crystal & case & functional & remark & kH/kD for the reverse reaction at 125 °C & kH/kD for the reverse reaction at 400 °C \\
\hline
a Ga dangling bond (backed by two As and one O) near the interface of Al2O3 on Ga-terminated GaAs(001) & 0.8 Å into the GaAs from interface 1, the upper cation-terminated (001) face of GaAs against Al2O3, total charge 0, reaction: among the atoms of Ga-H + HF, a step that breaks Ga-H, Al-O, Al-O, O-Al and F-H and forms Ga-O, O-Al, O-Al, Al-F, Al-F, Al-O, Al-O and H-H & r2SCAN + harmonic transition-state theory & one path at one site in one model; a more direct path may be much lower; the products have a lower arrangement; only H's modes are counted, with one too many at the saddle; no tunnelling; not checked against measurements & 0.9 & 1.1 \\
O vacancy near the SiO2/strained-Si0.75Ge0.25(001) interface, strain set by Si & 5.7 Å into the amorphous SiO2 from interface 1, total charge 0, reaction: Si-Si + a free H atom → Si• + H-Si, or a bridge of H & r2SCAN + harmonic transition-state theory & one path at one site in one model; only H's modes are counted; no tunnelling; not checked against measurements & 4.3 & 2.3 \\